Si_Ga with added H near the a-Al2O3/a-InGa3Zn2O8 interface, at a depth of 2.0 Å in amorphous InGa3Zn2O8 from interface 1 by r2SCAN (remark: one site in one model; one charge is only metastable; the glass itself may hold the carrier; the passivant doesn't stay bonded at the defect; includes a wider rearrangement of the stack; its depth differs with its charge; the same calculation in HSE06 missed its lab check) → (+2/0) charge transition level above the VBM of amorphous InGa3Zn2O8 2.07 eV
O vacancy with added N near the amorphous HfO2/amorphous InGa3Zn2O8 interface, at a depth of 0.2 Å in amorphous HfO2 from interface 1 by HSE06 (remark: one site in one model; one charge is only metastable; the glass itself may hold the carrier; includes a wider rearrangement of the stack; this method missed its lab check) → (+3/+2) charge transition level above the VBM of amorphous InGa3Zn2O8 2.92 eV, (+2/-1) charge transition level above the VBM of amorphous InGa3Zn2O8 2.94 eV